Q: What does AM05 give for YScN₂ (110) [I4₁/amd] (9.9 Å thin film) (remark: doubtful: it includes the strain energy of another functional's geometry)?
A: The surface energy σ is 2.26 J/m^2.

Q: What does DFT-r2SCAN give for a substitutional cobalt impurity at the nickel site (Co_Ni) in Ti₂NiB₂ [P4/mbm] (1/8 substitution)?
A: The substitutional energy is -0.03 eV.

Q: What does DFT (LDA) give for Ag₇Cu₃ (101) [P4/mmm] (8.5 Å thin film)?
A: The electron work function is 4.65 eV.

Q: What does HISS give for the (010) surface of Ca2SiO4 [C2/c] (11.0 Å film)?
A: The calculated band-gap energy is 5.97 eV.

Q: What does DFT-r2SCAN give for FeCo4Pd5PtCu [Pm]?
A: The volume per atom is 13.4 Å³ per atom.

Q: What does DFT-r2SCAN give for a substitutional indium impurity at the silver site (In_Ag) (site 1 of 2) in Ag₃PS₄ [Pmn2₁] (1/12 substitution)?
A: The substitutional energy is 0.05 eV.

Task: estimate the DFT-r2SCAN result for TaIr₂Cu (100) [I4/mmm] (7.9 Å thin film).
Answer: surface energy σ 3.01 J/m^2

Task: estimate the DFT-HSE06 result for ZrTaCo₂Ni₂ [Imm2] (remark: doubtful: it includes the strain energy of another functional's geometry).
Answer: formation energy 0.05 eV per atom

Q: What does DFT-r2SCAN give for ZrTiTa₂Si₈ [Amm2]?
A: The cell parameter a is 7.193 angstrom, the b is 3.580 angstrom and the c lattice constant is 14.11 angstrom.

Q: What does DFT-r2SCAN give for the neutral nitrogen vacancy (V_N) (next to 3 Ga, 1 In and 2 Sc) in ScInGaN₃ [C2/m] (24 atoms per supercell)?
A: The mean outward displacement of first-shell atoms from the defect site is 0.005 angstrom and the largest atomic shift in the host crystal is 0.314 angstrom.

Task: estimate the HISS result for InGa₂As₃ (110) [C222₁] (5.5 Å thin film).
Answer: calculated band-gap energy 1.69 eV

Q: What does r2SCAN+rVV10 give for Ti₄Al₃ [Cmmm]?
A: The DOS within ~0.4 eV of E_F is 0.624 states/eV per atom.

Q: What does DFT-PBEsol give for Ta₂V₂CN₃ [P3m1]?
A: The incompressibility is 237 GPa.

Task: estimate the DFT-r2SCAN result for the neutral germanium vacancy (V_Ge) (next to 2 Ge and 2 Si) in SiGe [Imm2] (32 atoms per supercell).
Answer: mean outward displacement of first-shell atoms from the defect site -0.195 angstrom and largest atomic shift in the host crystal 0.269 angstrom

Q: What does DFT-PBEsol give for LaRhPF (100) [P4/nmm] (9.7 Å thin film)?
A: The electron work function is 3.64 eV.

Q: What does r2SCAN+D3(BJ) give for MgCdZn₆O₈ [P3m1]?
A: The calculated largest spacing between adjacent energy levels near the Fermi level is 1.264 eV and the calculated E_LUMO − E_HOMO is 1.264 eV.